formula & space group & functional & result \\
\hline
hexagonal Y4MnOSe6 & P63mc & r2SCAN & E_above_hull 62 meV/atom; atomisation energy per atom 5.32 eV per atom; density 5.71 g cm⁻³ \\
rhombohedral Na3NpCl6 & R-3 & r2SCAN+rVV10 & V/N 27.1 Å3/atom \\
Ti12AuGa3 & Pmmm & r2SCAN & D(EF) 0.65 per eV per atom \\
orthorhombic VSbSe3 & Pnma & r2SCAN+rVV10 & C44 21.6 GPa; C55 17.0 GPa; C66 42.1 GPa \\
monoclinic Ba5Sn4 & C2/m & r2SCAN & mean net atomic charge of Ba from Bader analysis 1.15 e; mean net atomic charge of Sn from Bader analysis -1.44 e \\
rhombohedral Sc4PdCu2Ga & R-3m & r2SCAN & ΔEf -0.54 eV per atom \\
tetragonal Sr2Mg4Zn3Al & P-4m2 & r2SCAN & Zn 3d PDOS per atom integrated over occupied states 10; zinc 3d band centre (filled states only, Fermi level at zero) -7.31 eV; Al 3p PDOS per atom integrated over occupied states 3.5; aluminum 3p band centre (filled states only, Fermi level at zero) -1.83 eV \\
tetragonal Ni3CuAl4 & P4/mmm & r2SCAN & ε′(633 nm) 6.6; imaginary relative permittivity (2nk) at 633 nm 13 \\